Calculated properties

Formula & Symmetry & System & Method & Remark & Result \\
\hline
Ru(acac)3 adsorbed on Ru(10-15) precovered with 10.6 B per nm² & - & 1.69 nm² cell, acac: acetylacetonate & r2SCAN+rVV10//rev-vdW-DF2 & the same calculation in rev-vdW-DF2 missed its lab check on clean surfaces; the surface itself rearranges; the program warned about an electronic state; the search may have missed a lower arrangement of the layer & adsorption energy (negative values indicate binding) -3.64 eV \\
the gas-phase dissociative electron attachment e⁻ + Hf(OMe)3(OSiMe3) → Hf(OMe)2(OSiMe3) + OCH3⁻ & - & - & ωB97M-V//ωB97X-D3(BJ) & not checked against measurements & 0 K thermochemical threshold energy 3.68 eV \\
gas-phase dissociative electron attachment e⁻ + Si(CH2tBu)Cl3 → SiCl3 + CH2tBu⁻ & - & - & CCSD(T)//ωB97X-D3(BJ) & not checked against measurements & 0 K thermochemical threshold energy 3.75 eV \\
zinc-blende silicon carbide & - & $\mathrm{N_{C}}$-$\mathrm{C_{Si}}$ associate, ground-state configuration in each charge state & HSE06 & not checked against measurements & (1+/0) CTL above the VBM 1.75 eV; rate of change with pressure of E$_T$ − E$_V$ for the (+1/0) level 7 meV/GPa; rate of change with pressure of E$_C$ − E$_T$ for the (+1/0) level -10 meV/GPa \\
bare AlN(10-10) & - & ordered monolayer of the phosphonic acid C12H27O3P (R-PO(OH)2 → RPO3H* + H*, R = dodecyl, H* on a surface anion), 4.32 molecules per nm², 2 per cell & r2SCAN+rVV10 on rev-vdW-DF2 geometries & not checked against measurements; protons moved, so the layer isn't quite the equation's product; the molecules pull a cation off the surface, and may etch it & average reaction energy per adsorbate (uncoated surface and gas as reference, negative = favourable) -6.91 eV \\
clean Si(001)-2×1, strained by −1.5% in its plane & - & neutral Al atom on Si's site, 2.29 nm² cell & rev-vdW-DF2//r2SCAN+rVV10 & r2SCAN+rVV10 missed its lab check; may include the trapping of the dopant's carrier & surface-layer segregation energy, referenced to the ninth layer, negative if favourable -1.00 eV; ΔE(9→3) between dimer rows, negative when favorable -0.29 eV; ΔE$_{seg}$ (L9 → L4, trough site between dimer rows), <0 favourable -0.19 eV; E(layer 6) − E(layer 9) -0.03 eV \\
rutile stannic oxide & P4$_2$/mnm, #136 & $\mathrm{Sc_{Sn}}$ center, charge 0, spin 1/2, about Cs symmetry, nucleus: Sn with 6 O at 2.04 to 2.07 Å, 4.71 Å from the atom with the most spin & HSE06 & - & N↑ − N↓ in the atom's Voronoi cell 0.000 electrons \\
Ga-Zn-O in the amorphous phase (Ga:Zn at. ratio 5:1) & - & O atom (bonded to 3 Ga; 2.59 Å from the defect) at interstitial H (charge -1; as H on metal; nearest metals Zn at 1.7 Å, Ga at 1.7 Å, Zn at 2.5 Å, Ga at 2.9 Å and Ga at 3.1 Å) & r2SCAN & such values missed their lab check; a learned potential made the glass; usually not the lowest form at this charge & C_Q(¹⁷O) 4.58 MHz; asymmetry parameter η of the electric field gradient tensor 0.28 \\
CuAl2 & I4/mcm & randomly placed interstitial B atoms, 11.9 per 100 lattice sites & PBEsol & the interstitials may not be on their most stable site & typical B–B NN distance 3.44 Å; typical separation of B from its nearest Cu neighbour 2.18 Å; typical separation of B from its nearest Al neighbour 2.10 Å; typical Cu–Cu NN distance 2.43 Å; typical separation of Cu from its nearest Al neighbour 2.48 Å; typical Al–Al NN distance 2.73 Å \\
amorphous mixed oxide of indium, gallium and zinc in the atomic proportions 1:4:1 & - & O atom (of a hydroxyl; neighbours Zn at 2.01 Å (which has 4 O), Ga at 2.01 Å (5 O); H at 0.966 Å; 0.97 Å from the defect) at interstitial H (charge +1; as a hydroxyl; nearest metals Ga at 2.4 Å, Ga at 2.4 Å, Zn at 2.4 Å, Ga at 2.8 Å and Zn at 3.1 Å) & r2SCAN with half a core hole & such values missed their lab check; a learned potential made the glass & defect-induced shift of the same atom's O K-edge onset 2.30 eV; O K-edge absorption centroid shift relative to the same atom without the defect 1.51 eV \\
NH$_3$-assisted hydrolysis of the Si–N bond in the silicon nitride cluster model Si(NH$_2$)$_2$(OH)-NH$_2$ in aqueous solution & - & 3 additional explicit H₂O, etchant at 1 mol L⁻¹, alternative pathway (associative) rather than the lowest found & PBE0-D3(BJ)/SMD//B3LYP-D4 & this method missed its lab check; ωB97M-V's Si-N barriers are far below those from measured etch rates & Gibbs energy of activation at 25 °C taken as the largest increase from the reactants or any preceding minimum 57.2 kJ mol⁻¹ \\
B1 magnesia & - & $\mathrm{Li_{Mg}}$-$\mathrm{Ga_{Mg}}$ associate, ground-state configuration in each charge state & HSEsol & the supercell may bias an open shell's anisotropy; not checked against measurements & lowest principal elastic dipole moment at charge +1 and E$_F$ = E$_v$ (positive sign: defect expands the lattice) -2.0 eV; P$_2$ (principal elastic dipole components ordered P$_1$ ≤ P$_2$ ≤ P$_3$, positive = expansive), q = +1, E$_F$ = E$_{VBM}$ -1.5 eV; elastic dipole tensor, max. principal value (q = +1, E$_F$ at VBM, > 0 for expansion) 0.4 eV \\
surface reaction CH$_3$NC(CH$_3$)NC_ads → CH$_2$NC(CH$_3$)NC_ads + H_ads on single-crystal Co(0001) & - & - & rev-vdW-DF2 & this method missed its lab check & reaction barrier measured from the adsorbed reactant 0.74 eV \\
glassy MgSiO$_3$ & - & one Ne atom, at one cell's bottleneck, in a ring of 3 Mg, 3 Si and 6 O atoms, centred 1.6 Å from the nearest atom of the undisturbed glass, closest contact Ne to Mg 2.13 Å, at the transition state & r2SCAN+rVV10 & a learned potential made the glass & highest harmonic vibrational wavenumber of the guest in the rigid glass 430 cm⁻¹; 2nd highest harmonic frequency of the guest (host atoms fixed) 260 cm⁻¹ \\
gaseous Ni(CO)3(SMe2) & - & name: tricarbonyl(dimethyl sulfide)nickel & G0W0@ωB97X-D3(BJ)//ωB97X-D3(BJ) & not checked against measurements & negative of the energy of occupied level 13 relative to vacuum, counted from the highest, degenerate levels grouped 15.7 eV; negative of the energy of occupied level 14 relative to vacuum, counted from the highest, degenerate levels grouped 15.9 eV; negative of the energy of occupied level 15 relative to vacuum, counted from the highest, degenerate levels grouped 16.2 eV; negative of the energy of occupied level 16 relative to vacuum, counted from the highest, degenerate levels grouped 18.6 eV; negative of the energy of occupied level 17 relative to vacuum, counted from the highest, degenerate levels grouped 18.8 eV; negative of the energy of occupied level 18 relative to vacuum, counted from the highest, degenerate levels grouped 20.3 eV \\
a bilayer of GaSe-type Ga2SSe (S-Ga-Ga-Se from the bottom) on GaS sliding from AbbA BaaB to AbbA CbbC stacking & - & sites lettered from the bottom, anions in capitals, strained to a common lattice & optB86b-vdW & not checked against measurements & in-plane lattice parameter a 3.636 Å; change in the electrostatic potential rise from the vacuum below to the vacuum above -2.1 mV; reversible 2D polarisation P$_⊥$ (half the absolute change in perpendicular dipole moment per unit area) 0.009 pC/m \\
In-Ga-O in the amorphous phase (In:Ga at. ratio 1:2) & - & Ga atom (bonded to 5 O; 3.74 Å from the defect) at an O vacancy (charge 0; the missing O was bonded to 3 In and 1 Ga; nearest metals Ga at 1.8 Å, In at 2.0 Å, In at 2.0 Å, In at 2.8 Å and In at 3.6 Å) & r2SCAN & such values missed their lab check; a learned potential made the glass & ⁷¹Ga NMR quadrupolar coupling parameter C_Q 18.8 MHz; asymmetry parameter η of the electric field gradient tensor 0.44 \\
Ga-Zn-O in the amorphous phase (Ga:Zn at. ratio 2:1) & - & O atom (bonded to 2 Ga and 1 Zn; 2.65 Å from the defect) at an O vacancy with one H 4.1 Å away (charge -1; as H on metal; the missing O was bonded to 2 Ga and 1 Zn; the metals nearest to the vacant site are Zn at 1.3 Å, Ga at 1.4 Å, Ga at 2.5 Å, Ga at 3.3 Å and Ga at 3.7 Å) & LAK on r2SCAN geometries & such values missed their lab check; a learned potential made the glass; metals trap two of the electrons; includes a lasting rearrangement of the glass & C_Q(¹⁷O) 4.90 MHz \\
zinc-blende InP & F-43m & C on P's site next to P on In's site, charge 0, spin 1/2, about Cs symmetry, nucleus: P with 4 In at 2.56 to 2.57 Å, 4.33 Å from the atom with the most spin & HSE06 & the isotropic part lacks core polarization & ³¹P principal hyperfine coupling constant (smallest in magnitude) 79.6 MHz; intermediate-magnitude principal value of the ³¹P hyperfine tensor 81.2 MHz; ³¹P principal hyperfine coupling constant (largest in magnitude) 105 MHz \\
WBr5 + SiH2Cl2 → WHBr4 + SiHBrCl2 (gas-phase ligand exchange) & - & - & ωB97M-V//ωB97X-D3(BJ) & not checked against measurements; strong spin-orbit coupling is left out & enthalpy of reaction at 298 K -18.1 kJ mol⁻¹; ΔG of reaction at 100 °C and 1 bar -23.6 kJ mol⁻¹; ΔG of reaction at 200 °C and 1 bar -25.0 kJ mol⁻¹; ΔG of reaction at 300 °C and 1 bar -26.2 kJ mol⁻¹; ΔG of reaction at 400 °C and 1 bar -27.5 kJ mol⁻¹ \\
amorphous indium gallium zinc oxide (In:Ga:Zn = 2:1:2 in atomic ratio) with interstitial hydrogen & - & 161-atom supercell, sample 7 & DD-PBE0 + transition-state theory with r2SCAN prefactors & a learned potential made the glass; the activation energy is too high, to judge by measurements & log10 of the diffusion pre-exponential factor D$_0$ in cm²/s, charge state +1, 100 to 400 °C -0.8 \\
low-cristobalite SiO$_2$(101) with 4.9 F per nm² & - & ligand transfer F* + BI3 → I* + BFI2, which hands I to a top Si atom (originally bonded to 3 O and 1 F), surface area of 1.63 nm² per cell & r2SCAN+rVV10 & - & interatomic I-Si distance in the activated complex (bond made by the reaction) 2.72 Å; interatomic B-F distance in the activated complex (bond made by the reaction) 1.51 Å; B-I separation at the saddle point (bond broken in the reaction) 2.35 Å; F-Si separation at the saddle point (bond broken in the reaction) 1.90 Å; lower bound on the magnitude of the transition-state imaginary frequency 83 cm⁻¹ \\
the reactant complex of the gas-phase protolysis WBr5 + N2H4 → W(NH2NH)Br4 + HBr & - & doublet & PW6B95-D3(BJ)//ωB97X-D3(BJ) & not checked against measurements; strong spin-orbit coupling is left out & enthalpy relative to the separated reactants at 298 K -120.4 kJ mol⁻¹ \\
gaseous HfF2Cl2 & - & name: dichlorodifluorohafnium & binary-encounter-Bethe (BEB) theory on G0W0 levels//ωB97X-D3(BJ) & not checked against measurements & peak electron-impact total ionization cross section (TICS) 12.2 Å²; electron kinetic energy at the ionisation cross-section peak (E$_{peak}$) 84 eV \\
ferroelectric orthorhombic hafnium dioxide & - & $\mathrm{Zr_{Hf}}$-$\mathrm{Sc_{Hf}}$ associate, charge 0, spin 1/2, about C1 symmetry, nucleus: Zr with 7 O at 2.02 to 2.29 Å, part of the defect, 3.73 Å from the atom with the most spin & PBEsol on HSE06 geometries & the isotropic part is numerically unsure by about 3 MHz; the electron may be partly the host's own; the isotropic part lacks core polarization & isotropic hyperfine parameter a for zirconium-91 1.58 MHz \\
wurtzite AlN with Mg on 8.33% of the cation sites and Ti on 8.33% of the cation sites & - & (0001) film at -2% biaxial strain, one quasi-random Al40Mg4Ti4N48 cell, lowest unconstrained path found for polarization reversal in 48 formula units & HSE06 on r2SCAN+rVV10 geometries & - & theoretical band gap E$_g$ (at the transition state) 3.19 eV \\
α-Al$_2$O$_3$(0001) slab with a fluorinated surface holding 10.2 F per nm² & - & reaction Al(OiPr)* + 2 F* → Al vacancy + AlF2(OiPr)(g) at a top Al atom (originally bonded to 3 F and 3 O), reconstructed surface, 1.37 nm² cell & rev-vdW-DF2//r2SCAN+rVV10 & not checked against measurements; the surface has many rebuilt forms, and lower ones may exist & energy to desorb the etch product 5.18 eV \\
diamond (carbon) & - & $\mathrm{Mg_{C}}$-$\mathrm{Al_{C}}$ associate, charge 0, spin 1/2, about Cs symmetry, nucleus: Al with 6 C at 1.88 to 2.26 Å and 1 Mg at 2.16 Å, part of the defect, 1.93 Å from the atom with the most spin & r2SCAN on HSE06 geometries & - & ²⁷Al C$_Q$ -7.27 MHz; N↑ − N↓ in the atom's Voronoi cell 0.032 electrons \\
amorphous Ga2O3 & - & O atom (bonded to 3 Ga; 2.69 Å from the defect) (the lower in coupling of 2 such) at an O vacancy holding one H (charge +1; as H on metal; the missing O was bonded to 3 Ga; nearest metals Ga at 2.0 Å, Ga at 2.0 Å, Ga at 2.2 Å, Ga at 3.1 Å and Ga at 3.3 Å) & LAK on r2SCAN geometries & such values missed their lab check; a learned potential made the glass & C_Q(¹⁷O) 5.80 MHz \\
glassy La$_2$Si$_2$O$_7$ & - & reaction Si-O + NH3 → Si-NH2 + H-O of one molecule with one Si-O bond, at one 1.62 Å bond picked for a low transition state, with the attacked Si bonded to 4 O, and the leaving O to 1 Si and 2 La at angles of 85° and 125° to the bond, with the molecule beside it, before it reacts & r2SCAN+rVV10 & a learned potential made the glass; other bonds change too & separation between the Si under attack and the departing O 1.62 Å; Si–N distance (attacked atom to the molecule's N) 3.32 Å; internuclear distance r from the transferred H to the N of the attacking molecule 1.03 Å; r(leaving O···transferred H) 3.15 Å \\
clean Al(111) surface & - & O atom (bonded to C, and to Al of the surface) of intact adsorbed HCOOH, 0.91 nm⁻² coverage & r2SCAN ΔSCF on r2SCAN+rVV10 geometries & not checked against measurements & O 1s binding energy shift relative to O bonded to C in gas-phase HCOOH (work function of the adsorbate-free surface added) -3.72 eV; O 1s BE shift, initial-state part (adsorbate-free surface WF added, reference: O bonded to C in gas-phase HCOOH) -0.18 eV; electronic relaxation part of the work-function-corrected oxygen 1s XPS shift vs. O attached to C in HCOOH vapour (Φ of the adsorbate-free surface added) -3.54 eV \\
gas-phase RhHCl$_2$ + AlH$_3$ ligand-exchange product complex before dissociation into RhH$_2$Cl and AlH$_2$Cl & - & triplet state & ωB97X-D3(BJ) & - & separation of the aluminum and chlorine atoms between which the reaction forms a bond 2.10 Å; MBO(Al–Cl) for the bond formed during the reaction 1.18 \\